Relaxed structures from a DFT study of a Ge vacancy near the interface of HfO2/SiO2 on Si0.5Ge0.5(001) strained to Si

They can include metastable forms and reference structures, such as a clean host or a free molecule. Learned potentials proposed many of the starting structures, and made any amorphous part.

A periodic cell (Ge39H4Hf33O130Si82, charge -2), relaxed in r2SCAN:
288
Lattice="10.8885 0 0 0 10.8885 0 1.0953 -0.3708 38.3968" pbc="T T T"
O 8.314 8.09 0.026
Si 4.032 3.826 0.177
Si 9.46 9.241 0.155
Si 1.595 1.709 0.28
Si 1.97 7.027 0.256
Si 4.036 9.405 0.257
Si 7.478 1.776 0.444
Si 7.211 6.941 0.358
Si 9.111 3.581 0.454
Si 2.826 0.059 1.517
Si 0.201 8.076 1.456
Si 8.467 0.007 1.587
Si 5.639 2.713 1.561
Si 3.019 5.453 1.59
Ge 5.601 8.189 1.557
Ge 0.071 2.762 1.69
Si 8.302 5.379 1.694
Si 4.247 1.347 2.938
Ge 1.535 9.482 2.914
Ge 1.548 4.161 3.004
Si 9.757 6.757 2.958
Ge 7.014 9.565 2.975
Ge 9.745 1.283 3.13
Ge 6.926 4.052 3.088
Ge 4.315 6.797 3.055
Si 2.912 2.71 4.338
Si 8.383 8.132 4.329
Si 5.579 -0.01 4.378
Si 0.165 5.459 4.437
Si 2.918 8.183 4.386
Si 8.351 2.695 4.453
Ge 5.633 5.443 4.531
Ge 0.248 10.805 4.484
Ge 6.971 1.318 5.808
Ge 1.607 1.377 5.84
Ge 4.19 4.046 5.84
Si 9.713 4.068 5.824
Ge 1.569 6.808 5.799
Si 4.268 9.513 5.81
Ge 9.668 9.466 5.829
Ge 7.065 6.839 5.863
Si 2.95 -0.015 7.229
Si 8.342 -0.026 7.227
Ge 5.608 2.695 7.244
Si 11.053 2.708 7.223
Si 8.388 5.414 7.248
Si 2.902 5.46 7.238
Si 5.615 8.163 7.234
Ge 11.068 8.128 7.255
Si 9.681 1.346 8.6
Ge 1.563 4.072 8.621
Si 4.284 6.772 8.629
Ge 1.564 9.531 8.644
Ge 4.255 1.331 8.695
Ge 6.988 4.079 8.663
Ge 9.699 6.775 8.7
Ge 7.011 9.491 8.658
Si 10.994 -0.027 9.991
Si 8.334 2.662 10.032
Si 2.957 8.144 10.009
Ge 5.69 0.007 10.11
Si 2.95 2.776 10.066
Si 5.579 5.406 10.074
Ge 11.094 5.408 10.101
Si 8.341 8.13 10.119
Ge 1.527 1.338 11.303
Ge 9.613 4.072 11.444
Ge 7.016 6.668 11.51
Ge 1.615 6.833 11.469
Ge 4.307 9.467 11.464
Si 9.665 9.559 11.469
Ge 6.973 1.43 11.596
Si 4.339 4.021 11.552
Si 2.934 0.066 12.7
Ge 10.984 2.612 12.759
Si 11.052 8.205 12.785
Si 2.985 5.452 12.864
Ge 5.689 8.089 12.948
Si 8.33 -0.01 12.963
Si 8.215 5.205 13.021
Si 5.822 2.924 13.116
Si 9.649 6.839 14.037
Si 4.282 1.358 14.121
Ge 1.474 4.078 14.055
Ge 1.566 9.612 14.066
Ge 9.493 1.531 14.378
Ge 4.387 6.656 14.432
Ge 7.014 9.511 14.485
Si 2.627 2.504 15.341
Si 10.786 5.303 15.315
Si 8.125 3.655 15.354
Si 11.323 0.285 15.534
Si 3.284 8.7 15.519
Si 5.018 10.434 15.489
Si 6.278 5.366 15.659
Si 8.283 7.814 15.717
O 1.542 1.419 15.941
O 9.555 4.364 15.932
O 7.149 6.704 16.09
H 0.663 5.924 16.425
O 7.755 2.681 16.711
O 3.111 3.301 16.697
H 5.245 -0.022 16.904
O 11.195 10.307 16.945
O 2.497 8.672 17.009
O 5.404 5.13 17.055
O 8.978 8.091 17.219
Si 1.298 9.384 17.845
Si 2.599 3.404 18.213
Si 7.808 2.762 18.305
O 1.063 3.975 18.321
O 10.032 5.925 18.362
Si 5.325 4.614 18.547
Si 9.817 7.523 18.478
O 11.252 8.264 18.567
O 9.236 3.443 18.771
O 6.424 3.451 18.831
O 2.699 1.936 18.882
O 3.774 4.282 18.948
Si 10.502 4.472 18.902
O 1.994 10.266 19.029
O 7.677 1.335 19.071
O 5.859 5.703 19.654
Si 2.087 0.787 19.804
O 9.029 7.782 19.932
O 0.581 1.3 20.186
O 6.722 10.062 20.251
Si 7.588 0.55 20.466
O 10.754 4.675 20.496
O 9.153 0.244 20.839
Si 6.4 5.212 21.102
O 2.948 0.624 21.17
Si 10.433 1.046 21.365
O 7.859 4.581 21.389
Si 9.233 8.009 21.519
Hf 6.05 8.789 21.559
O 7.051 1.272 21.823
O 5.322 4.165 21.763
O 6.406 6.666 21.861
O 10.392 8.97 21.93
O 3.293 5.777 21.981
Hf 9.755 4.482 22.097
O 10.075 2.428 22.223
O 4.203 8.25 22.23
O 9.37 6.597 22.383
O 7.885 8.575 22.351
O 2.861 3.177 22.481
Si 3.922 4.38 22.501
O 1.598 7.72 22.46
O 11.131 0.308 22.639
Si 3.058 7.202 22.686
O 5.48 10.264 22.836
Hf 3.149 1.059 23.064
O 11.321 4.836 23.448
Hf 0.741 9.257 23.429
Hf 7.62 6.635 23.628
O 2.64 9.977 23.589
Hf 6.614 0.889 23.733
O 4.92 1.955 23.841
O 1.623 1.843 24.058
O 6.504 5.009 24.142
O 3.881 4.604 24.165
Hf 10.471 1.564 24.25
O 8.437 1.992 24.272
O 8.893 4.881 24.267
O 3.385 7.212 24.361
O 5.927 7.617 24.384
Hf 4.505 9.205 24.399
Hf 1.876 3.855 24.475
Hf 10.464 6.054 25.026
O 11.503 7.852 24.968
O 10.674 10.625 25.035
O 8.766 7.468 25.09
O 6.265 10.19 25.149
Hf 7.541 3.615 25.316
Hf 5.078 5.934 25.299
O 3.75 0.36 25.369
O 11.025 3.093 25.567
O 6.608 1.698 25.801
O 1.412 5.503 25.77
Hf 4.574 2.209 25.989
O 2.751 3.031 26.206
O 5.625 4.024 26.259
Hf 2.199 7.339 26.31
O 3.756 8.796 26.316
O 6.737 6.29 26.646
O 3.795 6.04 26.82
O 8.647 9.782 26.813
O 9.826 6.015 26.91
Hf 6.869 -0.213 27.01
Hf 8.339 7.598 27.079
Hf 10.567 10.434 27.086
O 1.496 0.791 27.157
O 8.032 3.769 27.213
O 1.325 9.138 27.174
Hf 3.069 10.493 27.199
O 9.961 1.463 27.337
Hf 0.98 2.731 27.455
O 4.731 0.928 27.647
O 6.519 8.867 27.848
Hf 6.548 4.929 28.203
O 10.013 7.963 28.324
O 1.984 6.924 28.376
O 7.297 1.156 28.466
O 10.426 3.927 28.504
O 2.272 3.815 28.623
Hf 8.914 2.506 28.679
O 4.937 3.707 28.794
Hf 3.422 5.491 28.804
O 8.066 6.182 28.86
Hf 9.997 5.869 29.051
O 5.263 6.423 29.152
O 2.819 9.737 29.173
O 10.662 10.349 29.176
Hf 0.873 8.525 29.284
Hf 5.633 1.893 29.504
O 0.961 1.885 29.655
O 7.337 3.475 29.711
Hf 5.798 8.364 29.681
O 5.449 10.523 29.977
O 3.759 1.527 30.192
O 11.106 6.948 30.416
Hf 2.394 2.992 30.502
O 9.312 1.883 30.572
O 2.936 5.133 30.688
O 7.412 8.226 30.662
Hf 3.642 10.386 30.83
Hf 10.937 0.502 30.887
O 9.576 4.669 31.046
O 4.447 8.496 31.193
O 0.953 9.371 31.194
O 5.885 2.514 31.547
Hf 7.965 3.25 31.703
O 1.981 0.864 31.905
O 1.094 3.697 31.961
Si 7.745 8.411 32.233
Si 10.612 4.508 32.268
O 3.542 3.395 32.371
O 7.11 4.932 32.385
O 9.207 7.848 32.488
Hf 11.2 7.881 32.46
O 9.918 0.1 32.579
O 2.429 7.224 32.565
O 7.502 9.957 32.613
Si 4.867 2.611 32.826
Hf 2.549 5.193 32.772
O 7.843 1.707 32.924
O 11.269 5.823 32.926
O 3.24 9.845 33.005
O 6.541 7.595 33.053
Si 8.446 0.251 33.229
O 4.29 1.122 33.176
O 4.762 5.954 33.242
Si 2.777 0.483 33.299
Hf 4.089 7.961 33.269
O 9.797 3.585 33.363
Si 6.412 5.944 33.401
O 5.464 3.32 34.166
O 11.207 8.724 34.249
O 1.949 0.778 34.613
O 2.483 5.203 34.726
O 8.296 0.067 34.848
O 7.213 5.844 34.815
Si 10.012 3.43 35.035
O 3.452 7.615 35.119
O 11.537 2.875 35.37
O 8.807 2.506 35.547
O 3.511 2.531 35.626
O 9.67 4.914 35.555
O 9.283 7.461 35.55
Si 5.138 2.79 35.702
Si 10.779 8.135 35.691
O 6.221 1.555 35.804
Si 1.983 1.944 35.759
Si 8.516 6.051 35.788
Si 2.478 6.451 35.76
Si 7.835 1.236 35.872
O 11.853 6.97 36.011
O 10.843 9.194 36.944
O 5.471 3.772 36.955
O 1.893 1.234 37.205
O 2.892 5.879 37.218
O 7.909 5.946 37.283
O 8.168 0.775 37.365
H 5.737 9.584 37.408
H 10.66 3.607 37.5
O 4.015 7.916 38.207
O 3.942 2.343 38.373

A periodic cell (Ge39H4Hf33O130Si82, charge -1, net moment 1 μB), relaxed in r2SCAN:
288
Lattice="10.8885 0 0 0 10.8885 0 1.0953 -0.3708 38.3968" pbc="T T T"
O 2.862 2.671 0.006
O 8.333 8.041 0.064
Si 4.044 3.788 0.191
Si 9.47 9.201 0.173
Si 1.603 1.672 0.287
Si 1.98 6.991 0.26
Si 4.051 9.369 0.282
Si 7.22 6.897 0.376
Si 7.488 1.738 0.45
Si 9.121 3.542 0.475
Si 2.833 0.019 1.537
Si 0.212 8.033 1.473
Si 5.65 2.669 1.576
Si 3.025 5.413 1.599
Ge 5.613 8.146 1.58
Si 8.472 10.854 1.598
Ge 0.081 2.716 1.708
Si 8.305 5.332 1.722
Ge 1.548 9.435 2.934
Si 4.262 1.302 2.957
Ge 1.563 4.115 3.017
Si 9.771 6.709 2.977
Ge 7.028 9.52 2.993
Ge 9.756 1.232 3.143
Ge 6.933 3.996 3.115
Ge 4.32 6.751 3.07
Si 8.395 8.083 4.346
Si 2.925 2.665 4.355
Si 2.928 8.133 4.409
Si 5.593 10.828 4.397
Si 8.364 2.635 4.477
Si 0.18 5.406 4.455
Ge 5.631 5.391 4.546
Ge 0.255 10.753 4.502
Ge 6.995 1.246 5.839
Si 9.729 4.011 5.839
Ge 1.584 6.751 5.827
Si 4.284 9.461 5.829
Ge 1.62 1.327 5.85
Ge 4.197 3.997 5.867
Ge 7.074 6.78 5.872
Ge 9.685 9.406 5.852
Si 2.963 -0.063 7.238
Si 11.063 2.646 7.239
Si 5.627 8.099 7.249
Ge 5.636 2.647 7.251
Si 2.909 5.404 7.28
Si 8.403 5.36 7.254
Ge 11.078 8.066 7.284
Si 8.36 10.778 7.271
Si 9.709 1.275 8.625
Ge 4.281 1.287 8.688
Ge 1.544 4.017 8.655
Ge 7.023 4.02 8.674
Si 4.307 6.72 8.66
Ge 9.694 6.712 8.728
Ge 7.029 9.383 8.703
Ge 1.582 9.478 8.652
Si 8.359 2.593 10.046
Si 2.965 8.096 10.023
Si 11.017 10.787 10.02
Ge 5.707 -0.056 10.094
Si 2.97 2.727 10.056
Si 5.625 5.345 10.088
Ge 11.062 5.347 10.151
Si 8.345 8.008 10.209
Ge 1.598 1.257 11.287
Si 4.359 3.98 11.522
Ge 9.614 3.959 11.525
Ge 1.598 6.794 11.469
Ge 4.337 9.422 11.457
Si 9.68 9.476 11.501
Ge 6.989 1.358 11.579
Ge 7.018 6.512 11.664
Si 3.002 0.032 12.721
Ge 11.108 2.549 12.747
Si 3.02 5.443 12.812
Si 11.052 8.13 12.844
Si 8.337 -0.078 12.961
Si 5.851 2.892 13.047
Ge 5.703 8.076 12.963
Si 8.254 4.985 13.259
Ge 1.598 4.042 14.024
Si 4.355 1.351 14.145
Ge 1.576 9.607 14.062
Si 9.7 6.736 14.164
Ge 9.68 1.353 14.317
Ge 4.184 6.845 14.397
Ge 7.03 9.469 14.508
Si 8.72 3.367 15.274
Si 2.712 2.495 15.372
Si 11.042 5.293 15.37
Si 0.533 0.248 15.548
Si 5.059 10.434 15.526
Si 3.243 8.796 15.555
Si 5.828 5.671 15.705
Si 8.264 7.759 15.745
O 1.622 1.4 15.939
O 9.955 4.188 16.008
O 7.099 6.65 16.057
H 0.949 5.918 16.454
O 7.834 2.811 16.564
O 3.139 3.313 16.73
H 5.313 -0.02 16.933
O 2.494 8.696 17.049
O 11.212 10.322 16.964
O 5.094 5.517 17.168
O 8.911 8.075 17.245
Si 1.288 9.393 17.894
Si 7.768 2.859 18.191
Si 2.584 3.39 18.245
O 1.044 3.947 18.323
O 10.052 5.934 18.284
O 6.36 3.596 18.51
Si 9.792 7.517 18.486
Si 5.221 4.74 18.555
O 11.218 8.273 18.564
O 9.189 3.49 18.71
O 2.696 1.909 18.871
Si 10.484 4.484 18.876
O 7.548 1.466 19.009
O 3.724 4.281 19.012
O 1.968 10.262 19.085
O 5.833 5.719 19.701
Si 2.08 0.797 19.842
O 9.002 7.751 19.928
O 0.587 1.343 20.208
O 6.694 10.138 20.215
Si 7.537 0.646 20.41
O 10.702 4.708 20.465
O 9.12 0.357 20.717
Si 6.39 5.255 21.149
O 2.951 0.647 21.195
Si 10.389 1.101 21.349
O 7.848 4.61 21.376
Si 9.225 8.038 21.509
Hf 6.049 8.861 21.548
O 7.029 1.333 21.796
O 5.321 4.193 21.792
O 6.411 6.721 21.875
O 10.407 8.994 21.853
O 3.302 5.815 21.975
Hf 9.742 4.526 22.102
O 10.051 2.481 22.21
O 4.21 8.291 22.221
O 7.887 8.641 22.329
O 9.355 6.641 22.392
O 1.601 7.757 22.438
O 2.857 3.212 22.491
Si 3.914 4.418 22.516
O 11.022 0.326 22.634
Si 3.061 7.242 22.677
O 5.467 10.318 22.825
Hf 3.153 1.094 23.094
O 11.313 4.873 23.438
Hf 0.722 9.284 23.404
Hf 7.611 6.691 23.65
O 2.612 10.012 23.581
Hf 6.609 0.94 23.725
O 4.922 2.007 23.851
O 1.591 1.865 24.028
O 6.498 5.06 24.139
O 3.864 4.651 24.173
Hf 10.447 1.589 24.253
O 8.419 2.035 24.257
O 8.884 4.921 24.263
O 3.382 7.255 24.351
O 5.922 7.666 24.399
Hf 4.496 9.246 24.396
Hf 1.86 3.881 24.472
O 11.497 7.881 24.944
O 10.667 -0.236 25.034
Hf 10.457 6.086 25.029
O 8.768 7.511 25.101
O 6.261 10.236 25.134
O 3.741 0.395 25.347
Hf 7.529 3.656 25.319
Hf 5.071 5.974 25.304
O 11.017 3.124 25.562
O 6.607 1.734 25.802
O 1.407 5.534 25.763
Hf 4.575 2.241 26.001
O 2.742 3.05 26.191
O 5.615 4.06 26.25
Hf 2.19 7.371 26.301
O 3.751 8.831 26.306
O 6.739 6.311 26.646
O 3.785 6.077 26.817
O 8.641 9.809 26.817
O 9.824 6.041 26.913
Hf 6.859 -0.19 27.006
Hf 8.333 7.627 27.092
Hf 10.561 10.459 27.084
O 1.49 0.816 27.151
O 8.025 3.792 27.214
O 1.316 9.159 27.168
Hf 3.061 10.518 27.198
O 9.956 1.49 27.33
Hf 0.971 2.755 27.453
O 4.728 0.937 27.638
O 6.516 8.886 27.845
Hf 6.543 4.95 28.208
O 10.002 7.984 28.334
O 1.973 6.945 28.37
O 7.291 1.175 28.462
O 10.42 3.947 28.505
O 2.272 3.833 28.615
Hf 8.908 2.526 28.68
O 4.937 3.713 28.782
Hf 3.409 5.516 28.799
O 8.061 6.201 28.866
Hf 9.992 5.888 29.056
O 5.255 6.438 29.148
O 2.815 9.757 29.165
O 10.663 10.37 29.174
Hf 0.867 8.544 29.284
Hf 5.632 1.909 29.509
O 0.959 1.906 29.655
O 7.334 3.493 29.715
Hf 5.795 8.381 29.682
O 5.444 10.535 29.975
O 3.757 1.54 30.19
O 11.104 6.965 30.419
Hf 2.396 3.009 30.497
O 9.308 1.895 30.571
O 2.934 5.149 30.683
O 7.405 8.233 30.667
Hf 3.636 10.397 30.828
Hf 10.937 0.519 30.887
O 9.576 4.677 31.058
O 4.443 8.508 31.193
O 0.955 9.385 31.194
O 5.889 2.52 31.553
Hf 7.967 3.259 31.707
O 1.982 0.875 31.907
O 1.1 3.711 31.962
Si 7.744 8.422 32.237
Si 10.616 4.516 32.276
O 3.55 3.41 32.366
O 7.113 4.937 32.4
O 9.207 7.863 32.492
Hf 11.199 7.893 32.461
O 9.92 0.107 32.577
O 2.43 7.235 32.57
O 7.499 9.97 32.61
Si 4.868 2.62 32.83
Hf 2.553 5.205 32.769
O 7.85 1.719 32.934
O 11.271 5.835 32.931
O 3.24 9.854 33.008
O 6.545 7.604 33.064
Si 8.448 0.258 33.228
O 4.287 1.135 33.183
O 4.764 5.964 33.247
Si 2.776 0.491 33.3
Hf 4.089 7.971 33.273
O 9.812 3.586 33.375
Si 6.414 5.953 33.411
O 5.462 3.321 34.178
O 11.207 8.716 34.265
O 1.95 0.78 34.618
O 2.486 5.198 34.725
O 8.306 0.063 34.848
O 7.211 5.848 34.83
Si 10.021 3.425 35.044
O 3.455 7.612 35.127
O 11.544 2.871 35.396
O 8.819 2.499 35.562
O 9.673 4.906 35.572
O 9.284 7.45 35.576
O 3.517 2.522 35.65
Si 5.145 2.778 35.708
Si 10.783 8.119 35.703
O 6.231 1.547 35.809
Si 1.988 1.936 35.771
Si 8.517 6.04 35.8
Si 2.485 6.442 35.761
Si 7.845 1.228 35.873
O 11.861 6.958 36.028
O 5.479 3.745 36.978
O 10.845 9.168 36.97
O 1.902 1.215 37.217
O 2.902 5.86 37.218
O 7.914 5.919 37.3
O 8.174 0.757 37.37
H 5.76 9.553 37.44
H 10.675 3.586 37.53
O 4.03 7.882 38.234

A periodic cell (Ge39H4Hf33O130Si82, charge -1, net moment 1 μB), relaxed in r2SCAN:
288
Lattice="10.8885 0 0 0 10.8885 0 1.0953 -0.3708 38.3968" pbc="T T T"
O 2.84 2.678 0.002
O 8.305 8.053 0.056
Si 4.023 3.795 0.183
Si 9.448 9.207 0.162
Si 1.582 1.678 0.278
Si 1.955 6.995 0.254
Si 4.022 9.377 0.267
Si 7.466 1.744 0.443
Si 7.197 6.905 0.362
Si 9.096 3.55 0.465
Si 2.807 0.026 1.528
Si 0.185 8.038 1.464
Si 5.626 2.676 1.566
Si 3.001 5.419 1.59
Ge 5.585 8.153 1.56
Si 8.45 10.861 1.587
Ge 0.056 2.723 1.694
Si 8.277 5.339 1.71
Si 4.234 1.312 2.942
Ge 1.518 9.442 2.923
Ge 1.533 4.124 3.003
Si 9.738 6.716 2.964
Ge 6.998 9.528 2.974
Ge 9.73 1.242 3.13
Ge 6.901 4.008 3.105
Ge 4.293 6.762 3.054
Si 2.893 2.673 4.339
Si 8.359 8.09 4.33
Si 0.146 5.413 4.438
Si 2.897 8.137 4.395
Si 5.563 10.837 4.377
Si 8.335 2.644 4.458
Ge 5.597 5.405 4.536
Ge 0.224 10.761 4.49
Ge 1.59 1.337 5.836
Ge 6.965 1.256 5.815
Si 9.697 4.018 5.821
Ge 1.547 6.755 5.809
Ge 9.651 9.41 5.833
Si 4.251 9.473 5.804
Ge 4.154 4.011 5.852
Ge 7.036 6.795 5.862
Si 2.928 -0.062 7.219
Ge 5.603 2.66 7.219
Si 11.03 2.653 7.223
Si 8.372 5.37 7.233
Si 5.583 8.12 7.234
Si 8.327 10.787 7.245
Si 2.855 5.406 7.273
Ge 11.046 8.073 7.266
Ge 4.25 1.298 8.649
Si 9.684 1.271 8.6
Ge 6.982 4.035 8.641
Si 4.24 6.75 8.631
Ge 1.543 9.486 8.637
Ge 1.487 4.02 8.664
Ge 9.665 6.717 8.706
Ge 6.999 9.403 8.681
Si 8.33 2.596 9.994
Si 2.923 2.697 10.032
Si 5.587 5.398 10.026
Si 2.895 8.101 10.031
Si 10.984 10.786 10.018
Ge 5.656 -0.047 10.07
Ge 10.998 5.353 10.172
Si 8.317 8.024 10.172
Ge 1.569 1.233 11.304
Si 4.301 4.029 11.421
Ge 4.295 9.434 11.43
Ge 6.992 1.352 11.533
Ge 9.527 3.946 11.522
Ge 1.514 6.811 11.507
Si 9.66 9.46 11.497
Ge 6.992 6.534 11.608
Ge 11.073 2.562 12.725
Si 2.953 -0.019 12.767
Si 2.987 5.439 12.781
Si 8.33 -0.082 12.942
Si 5.797 2.925 12.888
Ge 5.679 8.102 12.927
Si 10.951 8.116 12.941
Si 8.037 4.843 13.243
Ge 1.524 4.091 14.004
Si 4.327 1.423 14.09
Si 9.43 6.677 14.186
Ge 1.67 9.445 14.196
Ge 9.731 1.289 14.294
Ge 4.182 6.835 14.322
Ge 6.989 9.512 14.488
Si 2.671 2.537 15.32
Si 8.752 3.26 15.316
Si 10.921 5.324 15.336
Si 0.594 0.194 15.529
Si 5.093 10.608 15.52
Si 7.968 7.676 15.82
O 1.639 1.396 15.896
O 9.95 4.147 16.023
Si 3.632 8.707 15.969
Si 5.729 6.744 16.144
H 0.823 6.019 16.381
O 7.863 2.732 16.606
O 3.146 3.339 16.665
H 5.497 0.245 16.86
O 4.884 7.963 16.883
O 11.169 10.386 16.982
O 5.63 5.41 17.078
O 2.459 8.769 17.152
O 8.723 7.947 17.304
Si 1.22 9.453 17.931
Si 7.851 2.793 18.233
Si 2.657 3.45 18.196
O 1.123 4.023 18.319
O 10.06 5.924 18.321
Si 5.407 4.727 18.505
Si 9.721 7.497 18.503
O 11.108 8.328 18.536
O 6.452 3.505 18.634
O 9.277 3.448 18.715
O 3.852 4.369 18.844
O 2.754 1.985 18.875
Si 10.541 4.482 18.892
O 7.659 1.386 19.018
O 1.867 10.345 19.125
O 5.941 5.717 19.681
Si 2.097 0.884 19.844
O 8.982 7.725 19.973
O 0.632 1.486 20.241
O 6.777 10.096 20.236
Si 7.62 0.6 20.434
O 10.749 4.688 20.484
O 9.206 0.34 20.752
Si 6.43 5.241 21.149
O 2.988 0.686 21.177
Si 10.451 1.131 21.37
O 7.883 4.595 21.405
Si 9.236 8.028 21.544
Hf 6.078 8.832 21.551
O 7.092 1.301 21.805
O 5.335 4.191 21.77
O 6.432 6.7 21.887
O 10.407 8.999 21.886
O 3.317 5.81 21.976
Hf 9.778 4.527 22.119
O 4.233 8.28 22.227
O 10.072 2.482 22.259
O 9.386 6.633 22.424
O 1.622 7.76 22.432
O 7.9 8.617 22.373
O 2.874 3.213 22.49
Si 3.936 4.414 22.513
O 11.116 0.342 22.629
Si 3.079 7.237 22.678
O 5.501 10.299 22.822
Hf 3.168 1.095 23.086
Hf 0.751 9.286 23.407
O 11.343 4.881 23.452
O 2.647 10.01 23.574
Hf 6.634 0.923 23.726
Hf 7.628 6.676 23.666
O 4.943 1.991 23.841
O 1.626 1.872 24.054
O 6.517 5.041 24.146
O 3.891 4.641 24.172
Hf 10.478 1.588 24.267
O 8.444 2.015 24.28
O 8.908 4.908 24.28
O 3.397 7.246 24.353
O 5.938 7.651 24.408
Hf 4.519 9.238 24.393
Hf 1.887 3.885 24.484
O 11.521 7.878 24.946
Hf 10.476 6.085 25.039
O 10.687 10.641 25.028
O 8.785 7.503 25.113
O 6.278 10.225 25.137
Hf 7.55 3.641 25.324
Hf 5.089 5.962 25.309
O 3.758 0.391 25.355
O 11.035 3.126 25.569
O 6.618 1.722 25.805
O 1.425 5.532 25.779
Hf 4.589 2.233 25.998
O 2.763 3.055 26.205
O 5.633 4.05 26.259
Hf 2.21 7.369 26.305
O 3.767 8.828 26.306
O 6.754 6.305 26.65
O 3.804 6.072 26.822
O 8.656 9.804 26.819
O 9.841 6.037 26.923
Hf 6.876 -0.196 27.007
O 1.503 0.813 27.148
Hf 8.347 7.622 27.1
Hf 10.576 10.454 27.082
O 8.041 3.786 27.22
O 1.33 9.156 27.17
Hf 3.075 10.516 27.197
O 9.968 1.485 27.325
Hf 0.986 2.753 27.457
O 4.738 0.94 27.644
O 6.528 8.882 27.847
Hf 6.556 4.944 28.211
O 10.015 7.98 28.34
O 1.994 6.947 28.375
O 7.303 1.168 28.466
O 10.431 3.939 28.51
O 2.28 3.833 28.622
Hf 8.921 2.517 28.68
O 4.946 3.715 28.79
Hf 3.424 5.512 28.803
O 8.073 6.194 28.871
Hf 10.004 5.881 29.06
O 5.268 6.435 29.152
O 2.825 9.756 29.167
O 10.674 10.368 29.171
Hf 0.879 8.54 29.284
Hf 5.64 1.905 29.507
O 0.968 1.9 29.652
O 7.343 3.483 29.715
Hf 5.801 8.379 29.681
O 5.453 10.533 29.977
O 3.766 1.539 30.193
O 11.118 6.959 30.421
Hf 2.402 3.005 30.498
O 9.318 1.892 30.573
O 2.943 5.148 30.687
O 7.413 8.231 30.663
Hf 3.646 10.397 30.828
Hf 10.943 0.515 30.886
O 9.58 4.676 31.056
O 4.449 8.506 31.195
O 0.958 9.382 31.194
O 5.893 2.517 31.553
Hf 7.972 3.255 31.705
O 1.986 0.874 31.905
O 1.102 3.708 31.961
Si 7.747 8.417 32.234
Si 10.619 4.515 32.274
O 3.55 3.406 32.367
O 7.113 4.934 32.391
O 9.209 7.855 32.49
Hf 11.201 7.889 32.457
O 9.924 0.102 32.576
O 2.431 7.234 32.569
O 7.503 9.964 32.61
Si 4.87 2.618 32.827
Hf 2.555 5.203 32.767
O 7.853 1.714 32.932
O 11.273 5.831 32.932
O 3.243 9.852 33.008
O 6.546 7.6 33.057
Si 8.452 0.254 33.225
O 4.29 1.133 33.184
O 4.762 5.962 33.242
Si 2.778 0.49 33.298
Hf 4.09 7.97 33.27
O 9.81 3.585 33.371
Si 6.412 5.949 33.401
O 5.46 3.323 34.175
O 11.204 8.718 34.26
O 1.945 0.78 34.612
O 2.484 5.196 34.724
O 8.304 0.062 34.846
O 7.208 5.843 34.821
Si 10.015 3.425 35.039
O 3.454 7.61 35.126
O 11.538 2.872 35.391
O 3.511 2.521 35.645
O 8.814 2.499 35.56
O 9.669 4.906 35.568
O 9.279 7.45 35.568
Si 5.138 2.78 35.701
Si 10.777 8.121 35.694
O 6.224 1.549 35.804
Si 1.981 1.936 35.762
Si 8.511 6.04 35.79
Si 2.479 6.443 35.755
Si 7.838 1.229 35.866
O 11.855 6.962 36.022
O 5.465 3.748 36.972
O 10.832 9.171 36.962
O 1.888 1.215 37.208
O 2.887 5.858 37.215
O 7.902 5.921 37.288
O 8.158 0.758 37.364
H 5.725 9.562 37.423
H 10.65 3.596 37.521
O 3.996 7.892 38.228
